Computed values

optB86b-vdW on r2SCAN geometries gives Nb dissolved in RuTi (Pm3̄m) (rich limits set by the pure elements or spontaneous vacancies, ignoring other compounds) (remark: the same calculation in r2SCAN missed its lab check; this route is in doubt) an equilibrium activation energy Q for diffusion via Ru vacancies in the Ru-rich limit, measured from its lowest-energy site of 8.75 eV and an equilibrium activation energy Q for diffusion via Ru vacancies in the Ti-rich limit, measured from its lowest-energy site of 5.23 eV.

r2SCAN gives Mn dissolved in Ru₂Al₃ (I4/mmm) (rich limits set by the pure elements or spontaneous vacancies, ignoring other compounds) (remark: this method missed its lab check; this route is in doubt) an equilibrium activation energy Q for diffusion via Ru vacancies in the Ru-rich limit, measured from its lowest-energy site of 6.99 eV, an equilibrium activation energy Q for diffusion via Al vacancies in the Ru-rich limit, measured from its lowest-energy site of 2.91 eV, an equilibrium activation energy Q for diffusion via Ru vacancies in the Al-rich limit, measured from its lowest-energy site of 3.95 eV and an equilibrium activation energy Q for diffusion via Al vacancies in the Al-rich limit, measured from its lowest-energy site of 6.26 eV.

RPBE on r2SCAN geometries predicts that dissolved Y in RuAl (Pm-3m) (rich limits set by the pure elements or spontaneous vacancies, ignoring other compounds) (remark: the same calculation in r2SCAN missed its lab check; this route is in doubt) has an equilibrium activation energy Q for diffusion via Ru vacancies in the Ru-rich limit, measured from its lowest-energy site of 4.34 eV, an equilibrium activation energy Q for diffusion via Al vacancies in the Ru-rich limit, measured from its lowest-energy site of 4.95 eV, an equilibrium activation energy Q for diffusion via Ru vacancies in the Al-rich limit, measured from its lowest-energy site of 2.16 eV and an equilibrium activation energy Q for diffusion via Al vacancies in the Al-rich limit, measured from its lowest-energy site of 7.85 eV.

RPBE on r2SCAN geometries predicts that K dissolved in ruthenium monosilicide (Pm3̄m) (rich limits set by the pure elements or spontaneous vacancies, ignoring other compounds) (remark: the same calculation in r2SCAN missed its lab check; may not be converged with the cell's size; this route is in doubt) has an equilibrium activation energy Q for diffusion via Ru vacancies in the Ru-rich limit, measured from its lowest-energy site of 6.02 eV, an equilibrium activation energy Q for diffusion via Si vacancies in the Ru-rich limit, measured from its lowest-energy site of 1.80 eV, an equilibrium activation energy Q for diffusion via Ru vacancies in the Si-rich limit, measured from its lowest-energy site of 4.61 eV and an equilibrium activation energy Q for diffusion via Si vacancies in the Si-rich limit, measured from its lowest-energy site of 2.27 eV.